DFT results

Compound  Case  Method  Remark  Result
(110)-oriented silicon terminated with one hydrogen per topmost surface atom  reaction Si-H* + Si2H6 → Si-SiH2(SiH3)* + H2, 1.25 nm² cell  HSE06-D3(BJ)//r²SCAN+rVV10  r2SCAN+rVV10 missed its lab check on barriers  activation barrier from the adsorbed state 2.52 eV; transition-state energy referenced to the reactants at infinite separation 2.18 eV
low-cristobalite SiO2(101) with 4.9 single silanol groups per square nanometre  reaction O-Mo(NtBu)2(NMe2)* → O-MoH(NtBu)2* + MeN=CH2 (β-hydride elimination; following O-H* + Mo(NtBu)2(NMe2)2 → O-Mo(NtBu)2(NMe2)* + HNMe2; the grafted Mo is bonded to one O of the surface), 1.63 nm² cell  r²SCAN+rVV10  not checked against measurements  reaction barrier 2.22 eV; barrier for the back reaction of the adsorbed products 0.52 eV; overall energy barrier including desorption (largest rise from any state to a later one) 2.35 eV
clean (001) surface of silicon with 2×1 periodicity  reaction Si2H6(g) → Si2H5* + H* (dissociative adsorption; Si2H5 goes to the Ge atom and H to the Si atom) at the two atoms of one dimer (bare Si and bare Ge), 2.36 nm² cell  RPBE//r²SCAN+rVV10  r2SCAN+rVV10 missed its lab check on barriers  activation energy from the adsorbed state 0.34 eV; apparent barrier referenced to separated reactants 0.45 eV; reverse activation barrier Ea(rev) 1.66 eV; effective energy barrier (largest climb from any state to any later state on the path) 0.45 eV
β-Si3N4(0001) with 6.0 × 10¹⁴ cm⁻² OH and 6.0 × 10¹⁴ cm⁻² NH  reaction O-H* + MoOF4 → O-MoOF3* + HF, 1.50 nm² cell  rev-vdW-DF2//r²SCAN+rVV10  r2SCAN+rVV10 missed its lab check on barriers; from a constrained structure, not a true saddle; includes a surface proton's move; the slab has a lower form  activation barrier from the adsorbed state 1.10 eV